Computed values

free-standing 2H-WS2 ML with Ni at one W site and an H atom adsorbed beside it / HSE06 (remark: such sites, shapes and spins missed their lab check) / distance from H to the nearest S atom, charge state q = -2 1.35 Å / vertical distance of H above the outermost atomic plane, charge -2 1.08 Å / Bader charge of the H atom in charge state -2 -0.03 e